Calculated properties

| crystal | case | functional | remark | ²⁹Si a_iso [MHz] | ²⁹Si dipolar hyperfine coupling T (A∥ = a_iso + 2T) [MHz] |
|---|---|---|---|---|---|
| β-silicon carbide | beryllium incorporated on the silicon sublattice, 3C polytype, charge 0, spin 1, about C2v symmetry, nucleus: Si with 4 C at 1.87 to 1.90 Å, 1.87 Å from the atom with the most spin, mean of 4 alike | DD-PBE0 on HSE06 geometries | the isotropic part lacks core polarization | 10.9 | -0.52 |
| c-silicon | defect pair of gold on a lattice site and tellurium on a lattice site, charge 0, spin 1/2, about Cs symmetry, nucleus: Si with 4 Si at 2.36 to 2.37 Å, 5.9 Å from the atom with the most spin, mean of 2 alike | DD-PBE0 on HSE06 geometries | the isotropic part lacks core polarization | -28.6 | -4.32 |
| β-silicon nitride | vanadium incorporated on the silicon sublattice, charge -1, spin 1, about Cs symmetry, nucleus: Si with 4 N at 1.69 to 1.75 Å, 3.16 Å from the atom with the most spin, mean of 2 alike | r2SCAN on HSE06 geometries | the isotropic part lacks core polarization | -14.1 | -0.88 |